{"formula": "Rb2PdF4", "sg": "P4/mmm", "xc": "DFT-r2SCAN", "average electron effective mass [m_0]": 4.90}
{"formula": "Na2NpVO6", "sg": "C2/m", "xc": "DFT-r2SCAN", "average electron effective mass [m_0]": 2.10}
{"formula": "AmVSi2O7", "sg": "C2", "xc": "r2SCAN+U", "average electron effective mass [m_0]": 7.50}
{"formula": "NaCr3Se3", "sg": "P6_3/m", "xc": "DFT-r2SCAN", "average electron effective mass [m_0]": 0.97}
{"formula": "Li3Mn3CrO8", "sg": "C2/m", "xc": "r2SCAN+U", "average electron effective mass [m_0]": 2.30}
{"formula": "Fr2NaMoBr6", "sg": "Fm-3m", "xc": "r2SCAN+U+rVV10", "average electron effective mass [m_0]": 0.84}
{"formula": "Mn5SnO8", "sg": "C2", "xc": "r2SCAN+U", "average electron effective mass [m_0]": 0.41}
{"formula": "RbCoAsO4", "sg": "R-3", "xc": "r2SCAN+U", "average electron effective mass [m_0]": 0.45}
{"formula": "Mn2ScO4", "sg": "Imma", "xc": "r2SCAN+U", "average electron effective mass [m_0]": 2.00}
{"formula": "K2Mg3H8", "sg": "C2/m", "xc": "DFT-r2SCAN", "average electron effective mass [m_0]": 0.56}
{"formula": "RbSc5Te8", "sg": "C2/m", "xc": "r2SCAN+rVV10", "average electron effective mass [m_0]": 0.77}
{"formula": "RaF4", "sg": "R-3m", "xc": "DFT-r2SCAN", "average electron effective mass [m_0]": 3.00}
{"formula": "Si2O3Cl2", "sg": "R-3", "xc": "r2SCAN+rVV10", "average electron effective mass [m_0]": 0.62}
{"formula": "Rb6MgBr8", "sg": "Fm-3m", "xc": "r2SCAN+rVV10", "average electron effective mass [m_0]": 0.44}
{"formula": "LaAgOTe", "sg": "P4/nmm", "xc": "DFT-r2SCAN", "average electron effective mass [m_0]": 1.10}
{"formula": "CoPdTeO6", "sg": "P-31c", "xc": "r2SCAN+U", "average electron effective mass [m_0]": 2.70}